Computed values

[PBEsol ΔSCF on r2SCAN+rVV10 geometries] structurally distorted (100)-oriented cubic TaN with a bare surface, surface Ta atom (bonded to 5 N, and to N of the adsorbate; 0.5 Å below the adsorbate-free surface's top heavy atom) beside intact adsorbed N2, adsorbed at a surface density of 0.65 × 10¹⁴ per cm² (remark: its lab check passed, but had no case like this; the thin slab distorts; the surface is metastable, as it has a lower form; the slab is probably too thin, so it may be 0.4 eV off): core-level Ta 4f7/2 binding-energy shift (relative to the substrate's own line) = -0.25 eV
[PBEsol ΔSCF on r2SCAN+rVV10 geometries] am-InGaZnO4 with a surface OH concentration of 6.9 per nm², Ta atom (in C8H19N2Ta; bonded to 2 N, and to 3 O of the surface) of the adsorbed product of the step O-H* + O-Ta(NtBu)(NEt2)2* → (O)2Ta(NtBu)(NEt2)* + HNEt2 (earlier: Ta(NtBu)(NEt2)3 binds at O-H and loses NEt2 as HNEt2), adsorbed at a surface density of 0.86 × 10¹⁴ per cm² (remark: not checked against measurements; one small patch, and a learned potential made the glass; the surface is metastable, as it has a lower form; the product may have lower forms; less sure for a transition metal in a compound): core-level Ta 4f7/2 binding-energy shift (relative to Ta bonded to 4 N in gaseous Ta(NtBu)(NEt2)3) = -0.09 eV
[PBEsol ΔSCF on r2SCAN+rVV10 geometries] pristine (001) facet of C54-type TiSi2, Ta atom (bonded to 4 N, and to 2 Si of the surface) of intact adsorbed Ta(NtBu)(NEt2)3, adsorbed at a surface density of 0.64 × 10¹⁴ per cm² (remark: not checked against measurements; the thin slab distorts; the surface is metastable, as it has a lower form; partly dissociated, with a bond stretched by over 18%; at best metastable, as a reacted form is lower; a bond of the surface opens; less sure for a transition metal in a compound): core-level Ta 4f7/2 binding-energy shift (relative to Ta bonded to 4 N in gaseous Ta(NtBu)(NEt2)3, after adding the adsorbate-free surface's work function) = -0.98 eV
[HSE06 ΔSCF on r2SCAN+rVV10 geometries] am-Al2O3 with a surface OH concentration of 7.2 per nm², Ta atom (bonded to 5 N, and to O of the surface) of intact adsorbed Ta(NMe2)5, adsorbed at a surface density of 0.45 × 10¹⁴ per cm² (remark: not checked against measurements; one small patch, and a learned potential made the glass; the surface is metastable, as it has a lower form; partly dissociated, with a bond stretched by over 18%; at best metastable, as a reacted form is lower; a bond of the surface opens; less sure for a transition metal in a compound): core-level Ta 4f7/2 binding-energy shift (relative to Ta bonded to 5 N in gaseous Ta(NMe2)5) = 0.09 eV